Simulation summary

organosilicate glass (SiCOH) with CH3/Si = 1/3 (Si30C10O55H30 model), reaction Si-CH3 + H2 → Si-H + CH4 of one molecule with one Si-CH3 bond, site selected as typical, Si–C distance 1.83 Å, first shell of 3 O and 1 C for the attacked Si, 3 H and 1 Si for the leaving C, Si–C–neighbor angles 110°, 111°, 112° by r²SCAN+rVV10 (remark: the glass is a bond-switching model; other bonds change too) -> ΔZPE‡ relative to the separated gas molecule and glass host 0.14 eV
InGaZnO4 in a low-density amorphous state at 4.75 g/cm³, Zn atom (bonded to 4 O; 3.41 Å from the defect) at an O vacancy (charge 0; the missing O was bonded to 2 In and 1 Ga; nearest metals Ga at 1.9 Å, In at 1.9 Å, In at 2.4 Å, Zn at 3.3 Å and Zn at 3.4 Å) by r²SCAN (remark: such values missed their lab check; a learned potential made the glass; the structure isn't a minimum in HSE06) -> ⁶⁷Zn quadrupole coupling C_Q (eQV_zz/h) 20.1 MHz, asymmetry parameter of the nuclear quadrupole interaction 0.69
gas-phase reaction MoF6 + H2 → MoHF5 + HF by ωB97M(2)//PBE0-D3(BJ) (remark: not checked against measurements) -> reaction enthalpy at 298 K 118.5 kJ mol⁻¹
SrTiO3 in Pm-3m, cubic perovskite-type, shear loading on the (001)[110] system, other σij = 0 by r²SCAN (remark: in r2SCAN the structure is unstable, or nearly so, even before it's strained) -> strain along the plane normal under 1.4% shear 0.0 %, strain along the plane normal under 3.5% shear 0.0 %, strain along the plane normal under 7% shear 0.2 %, strain along the plane normal under 10.5% shear 0.4 %, strain along the plane normal under 14% shear 0.8 %, strain along the plane normal under 17.5% shear 1.3 %
reaction cod* + O* → cyclo[CH2CH2CHCHCH2CHCHCH]* + OH* on Cu(111), cod: 1,5-cyclooctadiene by RPBE//rev-vdW-DF2 -> activation energy Ea (reference: reactants adsorbed separately) 0.90 eV
β-Si3N4(0001) with 6.0 Cl and 6.0 NH per nm², band of the bend of NH bonded to two Si (mixed with the antisymmetric Si-N stretch of NH bonded to two Si; 9 modes per cell), cell area 1.5 nm² by r²SCAN+rVV10 (remark: not checked against measurements) -> integrated IR absorption intensity per cell, polarised along the surface normal 110 km/mol
C54 TiSi2(001) / 7 atomic planes of N-terminated rock-salt TiN(111) / bcc Mo(110) junction, in bottom-up order, commensurate supercell of 7:18:20 surface cells, at most 3.1% strain, close-packed directions of adjacent crystals misoriented by 15° then 0°, a shortest and c longest by r²SCAN + Landauer transport (remark: this method missed its lab check on sharp joins of pure metals; an idealized interface; may not be converged; a lower structure may exist) -> resistance-area product 3.90 fΩ m², ⟨R⟩ for electrons incident from the bottom TiSi2 63.5 %, mean electron reflection probability for incidence from the upper Mo 83.8 %, Landauer conductance divided by cross-sectional area 0.1892 ×10¹⁵ S/m²
wurtzite GaN, N_i, charge -1, atom: N with 1 N at 1.45 Å and 2 Ga at 1.82 Å, bonded to the defect's own N by r²SCAN ΔSCF (remark: such values missed their lab check) -> N 1s XPS chemical shift relative to the defect-free host -1.19 eV, initial-state contribution to the N 1s core-level shift relative to the perfect crystal -1.46 eV, final-state relaxation contribution to the N 1s BE shift from the perfect-lattice value 0.27 eV
hydrogenated amorphous silicon carbide (SiC:H) with 42% H (modelled as Si40C44H60), reaction Si-CH3 + NH3 → Si-NH2 + CH4 of one molecule with one Si-CH3 bond, at one 1.87 Å bond picked for a low transition state, with the attacked Si bonded to 1 H and 3 C, and the leaving C to 3 H and 1 Si at angles of 107°, 112° and 114° to the bond by r²SCAN+rVV10 (remark: not checked against measurements; the glass is a bond-switching model) -> E(pre-reaction complex) − E(empty glass) − E(free molecule) -0.09 eV
surface reaction cyclo[CH2CH2CHCHCH](ads) → CpH(ads) + H(ads) on NiSi2(111) with Si termination by r²SCAN+rVV10//rev-vdW-DF2 (remark: the same calculation in rev-vdW-DF2 missed its lab check; the barrier may be too low, as DFT didn't follow the whole path) -> forward barrier Ea,fwd, referenced to the adsorbed reactant 1.09 eV
gas-phase dissociative ionization e⁻ + InMe(OEt) → InMe + OEt⁺ (rearranged) + 2 e⁻ by CCSD(T)//ωB97X-D3(BJ) (remark: not checked against measurements) -> thermochemical threshold at 0 K 8.17 eV
tetragonal BaTiO3 in P4mm, Ga_Ti by HSE06 (remark: the perfect host is probably unstable at 0 K; not checked against measurements) -> highest stable charge state 1 e, lowest value of q among the stable charge states -1 e
HfO2 in Pca21, interstitial As, in the lowest form on its migration path by HSE06 (remark: a rival form or path lies close; not checked against measurements) -> lowest principal value of the defect elastic dipole, q = -1, Fermi energy at the valence-band maximum (expansion positive) 20.6 eV, middle eigenvalue of the elastic dipole tensor, charge state -1, EF at the valence band maximum (positive for lattice expansion) 34.2 eV, maximum principal elastic dipole, charge -1, EF − E_VBM = 0 (positive for expansion) 39.7 eV
gas-phase dissociation SiCl(OMe)2 → Si(OMe)2 + Cl by CCSD(T)//ωB97X-D3(BJ) (remark: not checked against measurements) -> bond cleavage energy at 0 K 2.67 eV
a-SiO_x with x = 1.75 (simulation cell: Si40O70), one H2O molecule by transition-state theory on rev-vdW-DF2 on r²SCAN+rVV10 geometries (remark: not checked against measurements; the glass is a bond-switching model; may hold only below about 10^3 Pa; uncertain by an order of magnitude or more; a real film may be far more permeable) -> 5-cell median of log₁₀ permeability at 25 °C in the dilute limit, with permeability in mol·m/(m²·s·Pa) -24.2
RhSi(011) surface process Rh(CH2CHCH2)2* + H* → Rh(CH2CHCH2)* + CH3CHCH2* (terminating layer Si, MnP-type crystal, axis order b < a < c) by harmonic transition-state theory on r²SCAN+rVV10//rev-vdW-DF2 (remark: the same calculation in rev-vdW-DF2 missed its lab check on barriers; the saddle is only one stage's, and another may be higher; DFT didn't follow the whole path) -> log10 of the forward rate constant in s⁻¹ at 200 °C, per site at unit coverages 2.6, log10 of the forward rate constant in s⁻¹ at 300 °C, per site at unit coverages 4.7, log10 of the forward rate constant in s⁻¹ at 400 °C, per site at unit coverages 6.2, log₁₀(k_−1/s⁻¹), reverse step, per site with θ = 1 for each reacting adsorbate, T = 300 °C 0.7